Computed values

amorphous InGaZnO4 of low density (5.53 g/cm³), O atom (bonded to 2 In and 1 Ga; 3.34 Å from the defect) at an O vacancy (charge 0; the missing O was bonded to 1 In and 2 Ga; nearest metals Ga at 1.6 Å, In at 1.7 Å, Ga at 2.5 Å, Zn at 3.0 Å and Ga at 3.5 Å) by LAK on r2SCAN geometries (remark: such values missed their lab check; a learned potential made the glass) -> nuclear quadrupole coupling constant C_Q of ¹⁷O 4.25 MHz
amorphous indium zinc oxide with an atomic In:Zn ratio of 1:3, O atom (bonded to 2 In and 2 Zn; 2.85 Å from the defect) at an O vacancy (charge 0; the missing O was bonded to 4 Zn; nearest metals Zn at 1.5 Å, Zn at 1.9 Å, Zn at 2.2 Å, Zn at 2.3 Å and Zn at 3.3 Å) by HSE06 on r2SCAN geometries (remark: such values missed their lab check; a learned potential made the glass; includes a lasting rearrangement of the glass) -> nuclear quadrupole coupling constant C_Q of ¹⁷O -2.50 MHz